Computed values

1. Al3B3N5P (space group Cm): PBEsol orientationally averaged effective hole mass (harmonic average) 0.535 m₀
2. Ge2Sn3SiN8 (space group Pm): PET-MAD-S 1.6 (machine-learned potential) V/N 14.1 Å3/atom
3. AlIn3P4 (space group P-43m), +2% uniaxial strain along [110]: PBEsol conduction-band effective mass 0.10 m₀
4. TaTi2C2Si (space group P3m1): PBEsol (remark: doubtful: the average over energy may be far from the value at the Fermi level itself, and can even change the other way) electronic density of states near the Fermi level (within about 0.4 eV) 0.327 states/eV per atom
5. CaLaPd4Ge4 (space group C2/m): PET-OMat-S (machine-learned potential) formation enthalpy -0.78 eV per atom
6. GaSbSe2Te, 2D form, +3% biaxial strain in its plane: rSCAN (remark: doubtful) IP 5.81 eV
7. rutile vanadium dioxide, -2.4% biaxial strain in the (001) plane: WC electronic density of states near the Fermi level (within about 0.2 eV) 0.539 states/eV per atom, DOS spin polarization near EF 99.59 %, highest spin moment of any atom 1.032 μ_B
8. In2PAs (space group P-4m2), +2% biaxial strain in the (100) plane, other dimensions held: LDA mean nearest-neighbor separation 2.587 angstrom, shortest In–X distance (X in the first shell) 2.569 angstrom, distance from indium to the furthest atom in its first coordination sphere 2.637 angstrom
9. MnWC2 (space group Amm2): revPBE electronic density of states near the Fermi level (within about 0.2 eV) 0.441 states/eV per atom, mean Fermi velocity ⟨vF⟩ 3.887 10⁵ m/s
10. In2B3PSb4 (space group R3m): PBE V/N 22.3 Å3/atom
11. LuAP (space group Imma), +3% shear strain between [100] and [010]: PBE0@PBE calculated direct gap Eg,dir 7.163 eV
12. PtAuSn8 (space group C222), -2.4% biaxial strain in the (010) plane: PBE (remark: doubtful) electronic density of states near the Fermi level (within about 0.2 eV) 0.468 states/eV per atom
13. Mo2SSe2Te (space group P3m1), +1% biaxial strain in the (0001) plane: GW (G0W0 from LDA) (remark: doubtful) calculated energy gap 0.66 eV
14. W2Se3S (space group Cm), +1.6% biaxial strain in the (001) plane: HSE06@PBE calculated energy gap 1.29 eV
15. PdPtGeSi (space group Pm), -1.5% biaxial strain in the (100) plane: PET-MAD-S 1.6 (machine-learned potential) E_strained − E_unstrained 4.600 meV atom⁻¹, average in-plane stress (tensile positive) -3.179 GPa
16. HZO (space group Pban): PBE unit-cell edge length a 5.100 angstrom, lattice parameter b 5.254 angstrom, lattice parameter c 5.099 angstrom, ρ_calc 8.111 g/cc, mean nearest-neighbor separation 2.062 angstrom